DFT results

Formula; Symmetry; System; Method; Remark; Result
HfO6Sr2Ti; I4/m, No. 87; ε_[110] = -1%, uniaxial; PBE; -; "lattice constant c 8.143 Å; density 6.367 g/cm³; mean distance to the nearest neighbour 2.116 Å; shortest distance from Hf to its first shell of neighbours 2.065 Å; longest distance from Hf to its first shell of neighbours 2.081 Å; mean transverse strain 0.209 %"
CrZrCN; R3m; -; SevenNet-0 (machine-learned potential); not the ground state; lowest optical phonon at the zone centre (negative if imaginary) 110.3 cm⁻¹